Simulation summary

Q: What does PBEsol ΔSCF on r²SCAN+rVV10 geometries give for a surface O atom (bonded to H and Si, and to Al of the adsorbate; 0.1 Å below the adsorbate-free surface's top heavy atom) beside the adsorbed product of the step O-H* + O-AlCl2* → (O)2AlCl* + HCl (earlier: AlCl3 monomer binds at O-H and loses Cl as HCl) on (101)-oriented α-cristobalite SiO$_{2}$ with a single-silanol surface concentration of 4.9 × 10¹⁴ cm⁻² (at a coverage of 0.61/nm²) (remark: its lab check passed, but had no case like this; the product may have lower forms)?
A: The O 1s BE (vs. E$_{vac}$ of the adsorbate-free surface, one-point calibration to experiment) is 540.41 eV and the O 1s relative binding energy (substrate line set to zero) is 2.47 eV.

Q: What does PBEsol ΔSCF on r²SCAN+rVV10 geometries give for a surface O atom (bonded to Ga, and to Al of the adsorbate; 0.1 Å below the adsorbate-free surface's top heavy atom) beside the adsorbed product of the step O-H* + AlMe3 → O-AlMe2* + CH4 on OH/H-terminated GaAs(110) (one OH on each top-layer Ga, one H on each top-layer As) (at a coverage of 0.74/nm²) (remark: its lab check passed, but had no case like this; the surface is metastable, as it has a lower form; the product may have lower forms)?
A: The O 1s BE (vs. E$_{vac}$ of the adsorbate-free surface, one-point calibration to experiment) is 534.00 eV.